With optB88-vdW, we obtain for neutral Mg_Ga in MgPdGa in P-6m2 (36-atom host supercell) a DOS within ~0.4 eV of E_F of 0.320 states/eV per atom.
Calculations on CaSnGe3O9 in C2 with PBEsol+D3(BJ) yield a theoretical band gap E_g of 2.98 eV.
Calculations on the (110) surface of MgLa2Zn in P4/mmm (10.7 Å film) with MACE-MPA-0 (machine-learned potential) yield a surface energy per unit area of 0.73 J m-2.
With HSE06, we obtain for a (100) slab of YCuS2 in Pnma (19.9 Å thick film) a mean nearest-neighbour (NN) spacing of 2.396 angstrom, a film thickness (nucleus to nucleus) of 19.07 angstrom and a shortest nearest-neighbor distance of 2.287 angstrom.
Calculations on Hf substituting for Mo in Mo3Ir in Pm-3n (1 in 24) with r2SCAN yield a DOS within ~0.4 eV of E_F of 1.036 states/eV per atom.
With r2SCAN+rVV10, we obtain for a (010) slab of Pb3SSe2 in C2/c (12.8 Å thick film) an E_vac − E_VBM of 4.71 eV.
Calculations on VPtSSe3 in Cm with rVV10 yield a net magnetization of 0.16 μ_B/atom.
With r2SCAN+rVV10, we obtain for a (001) slab of AuCuSeS3 in P2_1/m (22.9 Å thick film) a surface energy per unit area of 0.44 J m-2.
With PBEsol, we obtain for a (001) slab of Hf2Sb in I4/mmm (4.7 Å thick film) a DOS within ~0.2 eV of E_F of 1.234 states/eV per atom.
With r2SCAN, we obtain for a (11-20) slab of Co4Cu3 in R-3m (4.9 Å thick film) a net magnetization of 1.10 μ_B/atom.
Calculations on ordered BaSe0.75Te0.25 in Pmmm with r2SCAN yield a cell volume per atom of 38.5 Å^3/atom.
Calculations on the (100) surface of Li2CdSiS4 in I-4 (8.4 Å film) with PET-OMAD-S+D3(BJ) (machine-learned potential) yield a surface energy per unit area of 0.84 J m-2.